{"compound": "Ga4GeSb2Te", "space_group": "I-42m", "method": "r2SCAN meta-GGA", "lattice thermal conductivity in its best direction at 300 K by the Boltzmann equation in r2SCAN [W/(m K)]": 13.37}